Simulation summary

compound & symmetry & system & method & remark & result \\
\hline
Si & - & H–Zn complex (H$_\text{i}$–Zn$_\text{Si}$), total magnetic moment 1 μB for q = 0 and 0 μB for q = -1 & HISS + one-dimensional multiphonon theory with HSE06 coupling & from an extrapolated curve; near or past the s-wave limit, so it only shows fast capture; such values missed their lab check badly, and real capture can be far faster & hole capture cross-section σ$_{p}$ at 300 K via direct multiphonon emission, defect charge q = -1 before capture 2.5e-14 cm² \\
Ir adatom on free-standing single-layer hexagonal BN with an SW defect & - & as adsorbed, incident from above & r2SCAN+rVV10 & the atom heals the defect & Q$_{B}$(Ir) -0.74 e; Hirshfeld-partitioned spin magnetization on Ir 0.93 μ_B; total magnetic moment 1 μ_B; nearest-neighbor Ir–B distance 1.94 angstrom \\
the reaction HCl* → Cl* + H* on Si-terminated tetragonal MoSi2(112) precovered with 9.7 F per nm² & - & 1.24 nm² cell & RPBE//rev-vdW-DF2 & the surface itself rearranges; may include a further rebuilding of the surface & intrinsic activation energy of the surface step, from the adsorbed reactant 0.79 eV; transition-state energy relative to that on the clean surface, both referenced to the gas phase 0.57 eV \\
gas-phase abstraction Rh(C2H4)2(acac) + OH → Rh(CH3C(O)CHC(CH2)O)(C2H4)2 + H2O & - & acac: acetylacetonate & transition-state theory with Eckart tunneling on PBE0-D3(BJ)//ωB97X-D3(BJ) & not checked against measurements & log10 of the bimolecular rate constant in cm³/(molecule·s) at 100 °C (high-pressure limit) -11.1; log10 of the bimolecular rate constant in cm³/(molecule·s) at 200 °C (high-pressure limit) -11.4; log10 of the bimolecular rate constant in cm³/(molecule·s) at 300 °C (high-pressure limit) -11.5; log10 of the bimolecular rate constant in cm³/(molecule·s) at 400 °C (high-pressure limit) -11.6 \\
reaction TaCp(CO)4* + H* → Ta(CO)4* + CpH* on Al-terminated Al3Ta(110) & - & - & r2SCAN+rVV10//rev-vdW-DF2 & the same calculation in rev-vdW-DF2 missed its lab check; the surface itself rearranges; only an estimate, as no saddle converged & barrier height from the separately adsorbed reactants 2.17 eV \\
hexagonal TaSi$_{2}$ & P6$_{2}$22 & glide on (0001) with slip vector 1/3[11-20], interlayer distance across the slip plane: 2.19 Å & LDA on r2SCAN geometries & not checked against measurements & unstable SFE with out-of-plane relaxation only 2183 mJ/m² \\
isolated Cr atom on defective free-standing ML 1H-TaS$_{2}$ (one V_S, upper S sublayer) & - & - & rev-vdW-DF2 & the same calculation in r2SCAN+rVV10 missed its lab check & binding energy at the most stable site, relative to the free atom (positive = bound) 3.16 eV; energy at the top of the pass-through barrier, relative to the atom far from the sheet -0.90 eV; adsorption energy at the most stable site relative to bulk Cr, negative if more stable than the bulk 1.17 eV; transition-state energy for passing through the sheet, relative to bulk Cr 3.44 eV; ΔE at the most stable site, relative to an adatom on the defect-free sheet 0.47 eV; energy change from an adatom on the pristine sheet to the transition state for crossing the sheet 2.74 eV \\
amorphous HfO$_{2}$ with 6.7 OH/nm² & - & reaction O-H* + Ta(NMe2)5 → O-Ta(NMe2)4* + HNMe2 (first ligand exchange), 1.19 nm² supercell & transition-state theory on rev-vdW-DF2//r2SCAN+rVV10 & r2SCAN+rVV10 missed its lab check on barriers; a barrierless path may exist; a more strongly bound state lies off this path; one patch of a glass that a learned potential made & log10(k/s⁻¹) from the adsorbed state at 100 °C 9.1; log10(k/s⁻¹) from the adsorbed state at 200 °C 9.7; log10(k/s⁻¹) from the adsorbed state at 300 °C 10.1; log10(k/s⁻¹) from the adsorbed state at 400 °C 10.3 \\
interstitial F at a Σ5 (310)[001] symmetric tilt grain boundary in Cu3Au-structured Al$_{3}$Sc & - & preferred segregation site, areal solute density 1/1.06 nm⁻² & r2SCAN & - & d$_{min}$(F-Al) at the F solute 1.88 angstrom; d$_{min}$(F-Sc) at the F solute 2.13 angstrom; Voronoi polyhedral volume of the F solute atom 14.7 Å³ \\
Ni-doped antipolar orthorhombic Pbca HfO$_{2}$ with 6.25% Ni on the cation sites and 3.12% charge-compensating O vacancies on the O sites & - & zero pressure, one Hf$_{30}$Ni$_{2}$O$_{62}$ SQS & r2SCAN & not checked against measurements & energy relative to the polar orthorhombic Pca2_1 phase -8.5 meV per formula unit \\
single gas-phase pair of neutral Co and Tl atoms & - & lowest-energy state found, ratio of the interatomic potential to the unscreened nuclear repulsion & scalar-relativistic r2SCAN & not checked against measurements & φ(r = 0.35 Å) 0.0864; φ(r = 0.4 Å) 0.0673; φ(r = 0.45 Å) 0.0535; φ(r = 0.5 Å) 0.0429; φ(r = 0.6 Å) 0.0274; φ(r = 0.7 Å) 0.0177 \\
amorphous Ga-Zn mixed oxide with a molar Ga-to-Zn ratio of 1:2 & - & O atom (bonded to 2 Ga and 2 Zn; 3.09 Å from the defect) at an O vacancy holding one H (charge +1; as H on metal; the missing O was bonded to 2 Ga and 1 Zn; nearest metals Ga at 1.8 Å, Zn at 1.9 Å, Zn at 2.5 Å, Ga at 3.2 Å and Zn at 3.6 Å) & r2SCAN & such values missed their lab check; a learned potential made the glass; includes a lasting rearrangement of the glass & C_Q (e²qQ/h) of ¹⁷O 1.54 MHz; asymmetry η$_{Q}$ of the quadrupole coupling tensor 0.80 \\
decomposition of surface-bound CH$_{3}$NH$_{2}$ to surface-bound CH$_{2}$NH$_{2}$ and hydrogen adatom on Ir(111) & - & - & RPBE//rev-vdW-DF2 & not checked against measurements & energy of reaction with all species adsorbed separately 0.03 eV \\
2H-WS$_{2}$ & P6$_{3}$/mmc & Fe-on-W substitution (Fe$_\text{W}$) & DD-RSH-CAM & this method missed its lab check on levels & no-phonon line energy for hole trapping by the defect in charge state -2 1.07 eV; E$_{rel}$ (h⁺ capture at q = -2) 0.06 eV; vertical emission energy for radiative hole capture by the -2 state 1.01 eV; free-to-bound emission linewidth at 300 K (hole capture in charge state -2) 0.13 eV \\
O⁺ elimination from VO$_{2}$⁺ in vacuum to yield VO & - & - & ωB97M-V//ωB97X-D3(BJ) & not checked against measurements; unsure, as CCSD(T) disagrees; the double hybrid and the other functionals disagree & ΔE$_{diss}$(0 K) 10.37 eV \\
bilayer of α-In2Se3-type Ga2Se3 (fourfold side up) on α-In2Se3-type Ga2Se3 (fourfold side down) sliding from AbBcA BaCcB to AbBcA CbAaC stacking & - & bottom-up stacking notation, uppercase anions & rev-vdW-DF2 & not checked against measurements; sensitive to the choice of valence shells & shear-type domain boundary energy (Frenkel-Kontorova) 0.641 eV/nm; E$_{DW}$ (tensile wall, FK model) 1.218 eV/nm; tensile DW width (FK model) 6.61 nm \\
gas-phase dissociative ionization e⁻ + AlCl(NEtMe) → AlCl + NEtMe⁺ (rearranged) + 2 e⁻ & - & - & ωB97M-V//ωB97X-D3(BJ) & not checked against measurements & thermodynamic threshold energy at 0 K 6.85 eV \\
reaction C$_{2}$F$_{5}$Br(g) + e⁻ → CF$_{3}$CFBr⁺(g) + F⁻(g) + e⁻ & - & parent molecule: bromopentafluoroethane & PBE0-D3(BJ)//ωB97X-D3(BJ) & not checked against measurements & thermodynamic threshold energy at 0 K 10.41 eV \\
cubic SrTiO$_{3}$ & Pm-3m & P interstitial (P$_\text{i}$) & r2SCAN with HSE06 band edges & a lower state may be missing; a charge may not be stable; the host's gap is unsure & transition level (3+/-) above E$_{v}$ 3.21 eV; transition level (3+/-) below E$_{c}$ 0.12 eV \\
interstitial N$_{2}$ molecule in amorphous In-Ga-Zn oxide (In:Ga:Zn = 1:3:2) & - & relative to N$_{2}$ gas with E$_{F}$ at the conduction band minimum, for a void-adjacent site whose q = 0 configuration is molecular N$_{2}$ with neither N metal-bound & DD-PBE0 & a learned potential made the glass; not checked against measurements; without dispersion; one site in one model & formation energy at charge 0 1.11 eV \\
Si–Ge bond cleavage in Si(GeH$_{3}$)F$_{2}$-GeH$_{3}$ (a cluster model of SiGe) by F⁻ in aqueous solution & - & 3 extra explicit H2O, [etchant] = 1 M, associative pathway & ωB97M-V/SMD//B3LYP-D4 & this method missed its lab check & Gibbs energy ΔG of the post-reactive complex relative to the reactants at infinite separation (25 °C) -109.9 kJ/mol \\
amorphous Al$_{2}$O$_{3}$ with 7.2 OH/nm² & - & Mo(C6H6)2 adsorbed on a full inhibitor layer of (dimethylamino)trimethylsilane (bound by SiMe3(NMe2) + H* → SiC3H9* + C2H7N; 2.7 per nm²), less one molecule per cell,, surface cell area 1.11 nm² & transition-state theory on optB88-vdW//r2SCAN+rVV10 & not checked against measurements; a structure isn't fully relaxed; one patch of a glass that a learned potential made; the slab has a lower form; with estimated vibrations & Arrhenius activation energy E$_{a}$,des for desorption of the intact molecule, T = 250 °C 1.07 eV; 150 °C rate constant for desorption as the intact molecule, as log10(k/s⁻¹) 3.7; 250 °C rate constant for desorption as the intact molecule, as log10(k/s⁻¹) 6.1; 350 °C rate constant for desorption as the intact molecule, as log10(k/s⁻¹) 7.8 \\
bare (111)-oriented copper surface & - & surface Cu atom (bonded to 9 Cu, and to S of the adsorbate; 0.1 Å above the adsorbate-free surface's top heavy atom) beside intact adsorbed MeSH, surface coverage 1.14 nm⁻² & r2SCAN on r2SCAN+rVV10 geometries & - & Bader atomic charge q(Cu) in the electronic ground state 0.09 e; QTAIM charge of Cu in the presence of the core hole, including the hole's charge 0.59 e \\
the gas-phase reaction ReCl6 → ReCl5 + Cl & - & - & a collision-limit estimate on CCSD(T)//PBE0-D3(BJ) & not checked against measurements; spin-orbit coupling is treated only roughly; the program warned about an electronic state & log10 of the upper-bound first-order rate constant (s⁻¹) in the high-pressure limit at 200 °C 5.3; log10 of the upper-bound first-order rate constant (s⁻¹) in the high-pressure limit at 300 °C 7.4; log10 of the upper-bound first-order rate constant (s⁻¹) in the high-pressure limit at 400 °C 8.8 \\